Simulation summary

cubic LiPdAl₂ [Fm3̄m], at 5 GPa / PET-MAD-S 1.6 (machine-learned potential) / bulk modulus K 119 GPa
triclinic Cu₂FeMo₂O₈ [P1̄] / PBE+U / highest spin moment of any atom 3.730 Bohr magnetons
rhombohedral BiMnO₃ [R3] / PBE (remark: not the ground state) / E_f -1.39 eV per atom
monoclinic ScSi₂NbTe₈ [Cm], -2.25% uniaxial strain along [010] / AM05 / calculated energy band gap 0.00 eV
delta-WN [P-6m2], +3% biaxial strain in the (0001) plane, other dimensions held / LDA / calculated energy band gap 0.00 eV
Zr2MoRu3Si3 [Amm2], +0.75% biaxial strain in the (001) plane / PET-OMAD-S (machine-learned potential) / volume 15.0 Å³/atom
orthorhombic MgHg₂S₃ [Pmn2₁] / PET-OMAD-S (machine-learned potential) / lowest ω_opt(Γ) (< 0 if imaginary) 20.33 1/cm
A15 Cr₃Os / TPSS / D(E) averaged from about 0.2 eV below to about 0.2 eV above EF 1.343 states/eV per atom
1T-NiTe2 [P-3m1], -2% biaxial strain in the (0001) plane / PBE+D3(BJ) / lattice strain Δd/d0 of the (0001) planes 2.357 %
orthorhombic WFe [Cmmm], -2.4% biaxial strain in the (001) plane / PBEsol / maximum first-shell bond length around tungsten 3.054 Å / lattice strain Δd/d0 of the (001) planes 2.131 %
rhombohedral HfMoC₂ [R3̄m] / LDA / volume 10.9 Å³/atom
γ-TiAl / LDA / volume 15.2 Å³/atom
hexagonal ZrC [P6₃/mmc], at 5 GPa / PBE / total density of states (TDOS) at EF 0.144 states/eV per atom / average electron speed at the Fermi level 6.812 10⁵ m/s
orthorhombic SnSi₂O₆ [C222] / PBE / mass density 3.018 g/cm^3 / mean distance to the closest neighbouring atom 1.661 Å / a-axis length 5.239 Å / cell parameter along the b axis 9.622 Å / lattice parameter c 5.913 Å / Sn-site bond length averaged over the 4 nearest neighbours 1.944 Å
tetragonal Sr₂Co₂O₅ [P4/mmm], no spin / PBE / D(E) averaged from about 0.2 eV below to about 0.2 eV above EF 1.761 states/eV per atom / energy difference ΔE relative to the calculation started from ferromagnetic (FM) order 578.9 meV per Co atom
rhombohedral Ta₂Ru₂Ni₃Si₈ [R3m], +0.5% biaxial strain in the (0001) plane / PBEsol / D(E) averaged from about 0.4 eV below to about 0.4 eV above EF 0.472 states/eV per atom / strain energy 0.416 meV per atom / average in-plane stress (tensile positive) 0.895 GPa